First-principles data

compound, space group, case, theory, remark, result
clean In0.5Ga0.5As(110) surface, -, "etch step *GaBr2 + Br2(g) → *GaBr2-Br + Br (on 1 As), where Br is shared with In (Br2 splitting its Br-Br bond; once the site has reacted with 2 Br2), surface area of 1.46 nm² per cell", ωB97M-V//r2SCAN+rVV10, not checked against measurements; a barrierless path may exist; a higher saddle may lie on the way; a lower path may exist; the alloy is an ordered stand-in; the reference surface relaxed to a lower form; the saddle covers only a later part of the step, activation energy from the initial state 0.64 eV; transition-state energy vs. reactants at infinite separation -2.26 eV
sinoite (Si2N2O), -, "silicon-site cobalt, charge -2, spin 3/2, about C1 symmetry, nucleus: Si with 1 O at 1.64 Å and 3 N at 1.65 to 1.75 Å, 3.16 Å from the atom with the most spin", hybrid DFT (HSE06), the isotropic part lacks core polarization, isotropic hyperfine constant a(²⁹Si) -0.83 MHz; silicon-29 dipolar hyperfine coupling constant (A∥ − A_iso)/2 -0.37 MHz
gas-phase formation of TaH2(CH3)Cl2 and CH4 from TaH(CH3)2Cl2 and H2 by protonolysis, -, -, ωB97X-D3(BJ), -, "singlet TS entropy relative to isolated reactants (T = 298 K, p = 1 bar) -128.3 J/(mol K); ZPE correction to the singlet barrier height measured from the isolated reactants 21.9 kJ/mol"
cubic Cu, Fm-3m, "(111) cleavage with Ag replacing Cu atoms at the fracture plane, Ag areal density 2.01 nm⁻², i.e. 1 per 9 in-plane primitive cells, uncharged cell, interlayer spacing 2.06 Å at the cut", DFT (r2SCAN), -, normal traction T_n at rigid opening δ = 0.25 Å 17.7 GPa; normal traction T_n at rigid opening δ = 0.45 Å 21.1 GPa; normal traction T_n at rigid opening δ = 0.65 Å 20.2 GPa; normal traction T_n at rigid opening δ = 0.9 Å 16.8 GPa; normal traction T_n at rigid opening δ = 1.4 Å 10.1 GPa; normal traction T_n at rigid opening δ = 2.2 Å 3.87 GPa
cubic GaSb, F-43m, "pulled along [100] under a steady isostatic pressure of 4 GPa, otherwise free to deform, stress and strain zeroed after pressurization", DFT (r2SCAN), -, d(Ga–Sb) of the most stretched bond at tensile strain ε = 12.5% 2.656 Å; d(Ga–Sb) of the most stretched bond at tensile strain ε = 15% 2.672 Å; d(Ga–Sb) of the most stretched bond at tensile strain ε = 17.5% 2.688 Å; d(Ga–Sb) of the most stretched bond at tensile strain ε = 20% 2.705 Å; d(Ga–Sb) of the most stretched bond at tensile strain ε = 22.5% 2.720 Å; d(Ga–Sb) of the most stretched bond at tensile strain ε = 25% 2.736 Å
cubic C, Fd-3m, "oxygen replacing carbon at the Frank partial dislocation bordering an inserted extra plane, Burgers vector 1/3⟨111⟩, line along ⟨110⟩, fault plane (111), core structure: 5/7 ring, with every atom fourfold, one defect per 10.1 Å of line", HSE06 on r2SCAN geometries, the same calculation in r2SCAN missed its lab check in Si, "defect–dislocation binding energy for q = 0, positive for attraction 4.68 eV; defect–dislocation binding energy for q = +1, positive for attraction 4.15 eV; defect–dislocation binding energy for q = -1, positive for attraction 5.59 eV"
4H-SiC, -, "platinum in an interstitial position, 4H polytype, charge +1, spin 1/2, about C1 symmetry, nucleus: C with 4 Si at 1.80 to 1.90 Å, 2.84 Å from the atom with the most spin", hybrid DFT (HSE06), -, smallest-magnitude principal value of the ¹³C hyperfine tensor 16.8 MHz; A(¹³C) principal value (second largest in magnitude) 17.1 MHz; ¹³C hyperfine principal value A_zz (largest in magnitude) 32.1 MHz; core polarisation term of the ¹³C isotropic HFCC -4.94 MHz
orthorhombic ZnMgO2, Pmc2_1, "magnesium-site iron, ordered alloy, under the most favorable growth conditions for the defect, Δμ_Fe = 0 eV and Δμ_Mg = -3.06 eV relative to the elemental phases", r2SCAN with HSE06 band edges, the host itself is unstable; the chemical potentials are unsure; not checked against measurements, "E_f(q = +1, E_F = E_VBM) -2.92 eV; E_f(q = 0, E_F = E_VBM) 0.38 eV; ΔH_f (E_F = E_VBM + E_g/2) -0.99 eV"